1. SrNiO3 (Pm-3m): r2SCAN+U N_4d(EF) of Sr in states/(eV·Sr atom) 0.034, N_3d(EF) of Ni in states/(eV·Ni atom) 0.15, N_2p(EF) of O in states/(eV·O atom) 0.73
2. Y5Sc3S8 (R-3m): r2SCAN N_4d(EF) of Y in states/(eV·Y atom) 0.71, N_3d(EF) of Sc in states/(eV·Sc atom) 1.09, N_3p(EF) of S in states/(eV·S atom) 0.076
3. Y6AgSe4 (Cmcm): r2SCAN+rVV10 N_4d(EF) of Ag in states/(eV·Ag atom) 0.084, N_4d(EF) of Y in states/(eV·Y atom) 0.83, N_4p(EF) of Se in states/(eV·Se atom) 0.080
4. Mg2Cu3In (P63/mmc): r2SCAN N_3d(EF) of Cu in states/(eV·Cu atom) 0.081, N_5s(EF) of In in states/(eV·In atom) 0.064, N_5p(EF) of In in states/(eV·In atom) 0.57
5. ScZrRu (Cmcm): r2SCAN N_3d(EF) of Sc in states/(eV·Sc atom) 0.51, N_4d(EF) of Zr in states/(eV·Zr atom) 0.82, N_4d(EF) of Ru in states/(eV·Ru atom) 0.27
6. Au3Ga2Al (Pmmn): r2SCAN N_5d(EF) of Au in states/(eV·Au atom) 0.10, N_4s(EF) of Ga in states/(eV·Ga atom) 0.11, N_4p(EF) of Ga in states/(eV·Ga atom) 0.27, N_3p(EF) of Al in states/(eV·Al atom) 0.25
7. YRuCuGe2 (I-4m2): r2SCAN N_4d(EF) of Y in states/(eV·Y atom) 0.57, N_4d(EF) of Ru in states/(eV·Ru atom) 1.00, N_3d(EF) of Cu in states/(eV·Cu atom) 0.19, N_4s(EF) of Ge in states/(eV·Ge atom) 0.028, N_4p(EF) of Ge in states/(eV·Ge atom) 0.25
8. Ti3Cu (P4/mmm): r2SCAN N_3d(EF) of Ti in states/(eV·Ti atom) 0.70, N_3d(EF) of Cu in states/(eV·Cu atom) 0.073
9. La2CoCuZn (P21/m): r2SCAN N_5d(EF) of La in states/(eV·La atom) 0.86, N_4f(EF) of La in states/(eV·La atom) 0.094, N_3d(EF) of Co in states/(eV·Co atom) 0.58, N_3d(EF) of Cu in states/(eV·Cu atom) 0.068, N_3d(EF) of Zn in states/(eV·Zn atom) 0.008
10. CoNi3Ir2 (Fddd): r2SCAN N_3d(EF) of Co in states/(eV·Co atom) 1.08, N_3d(EF) of Ni in states/(eV·Ni atom) 0.79, N_5d(EF) of Ir in states/(eV·Ir atom) 0.93
11. BiSb11 (Cm): r2SCAN+rVV10 N_6s(EF) of Bi in states/(eV·Bi atom) 0.005, N_6p(EF) of Bi in states/(eV·Bi atom) 0.033, N_5s(EF) of Sb in states/(eV·Sb atom) 0.006, N_5p(EF) of Sb in states/(eV·Sb atom) 0.029
12. Nb6WGa (Pm-3): r2SCAN N_4d(EF) of Nb in states/(eV·Nb atom) 0.67, N_5d(EF) of W in states/(eV·W atom) 0.72, N_4s(EF) of Ga in states/(eV·Ga atom) 0.024, N_4p(EF) of Ga in states/(eV·Ga atom) 0.084
13. BaAu2SnSi (P4/nmm): r2SCAN N_5d(EF) of Ba in states/(eV·Ba atom) 0.39, N_5d(EF) of Au in states/(eV·Au atom) 0.11, N_5s(EF) of Sn in states/(eV·Sn atom) 0.084, N_5p(EF) of Sn in states/(eV·Sn atom) 0.41, N_3p(EF) of Si in states/(eV·Si atom) 0.54
14. Ti2CuSb3 (P-4m2): r2SCAN N_3d(EF) of Ti in states/(eV·Ti atom) 1.24, N_3d(EF) of Cu in states/(eV·Cu atom) 0.14, N_5s(EF) of Sb in states/(eV·Sb atom) 0.009, N_5p(EF) of Sb in states/(eV·Sb atom) 0.22
15. CaAgSi2 (Cmcm): r2SCAN N_3d(EF) of Ca in states/(eV·Ca atom) 0.21, N_4d(EF) of Ag in states/(eV·Ag atom) 0.058, N_3p(EF) of Si in states/(eV·Si atom) 0.24
16. Re3As7 (Im-3m): r2SCAN N_5d(EF) of Re in states/(eV·Re atom) 1.10, N_4s(EF) of As in states/(eV·As atom) 0.15, N_4p(EF) of As in states/(eV·As atom) 0.16